{"compound": "SnGeC", "space_group": "P-3", "method": "r2SCAN", "mean atomic volume [Å3/atom]": 22.3}
{"compound": "(001) BaYCu2O5 surface", "space_group": "P4/mmm", "method": "r2SCAN", "surface energy [J/m²]": 0.85}
{"compound": "W3BC2", "space_group": "P-6m2", "method": "r2SCAN", "net spin moment [μB per atom]": 0.00}
{"compound": "Mg3TiO5", "space_group": "C2", "method": "r2SCAN", "formation energy per atom [eV/atom]": -3.08}
{"compound": "ZnTaN2", "space_group": "P63mc", "method": "r2SCAN", "formation energy per atom [eV/atom]": -0.70}
{"compound": "MgScAlS4", "space_group": "Pnma", "system": "nonmagnetic calculation", "method": "r²SCAN+rVV10", "formation energy per atom [eV/atom]": -1.75}
{"compound": "MnFe6In3GaTiO18", "space_group": "Pnn2", "method": "r²SCAN+U, by a search for non-collinear orders", "total magnetization from a noncollinear calculation [μB per formula unit]": 3.56}
{"compound": "Fe3O4", "space_group": "P21/m", "method": "r²SCAN+U", "formation energy per atom [eV/atom]": -1.61, "experiment": "Fe3O4 (magnetite, Fd-3m): formation enthalpy -1118.4 kJ/mol, or -1.6559 eV/atom (298.15 K)"}